Computed values

| Formula | System | Method | Remark | DSS [MHz] | Magnitude of the spin-spin contribution to the fine-structure parameter E [MHz] |
|---|---|---|---|---|---|
| diamond (C) | substitutional Be dopant complexed with a substitutional Be dopant, charge 0, spin 1, about C3v symmetry | HSE06 | such values missed their lab check; not corrected for spin contamination | 1785 | 0.00 |
| theta-Al2O3 | substitutional N on the O site complexed with an Al vacancy, charge 0, spin 1, on the Al site with 4 O at a mean 1.77 Å and the O site with 3 Al at a mean 1.83 Å, about Cs symmetry | PBEsol on HSE06 geometries | such values missed their lab check; not corrected for spin contamination | 34139 | 208 |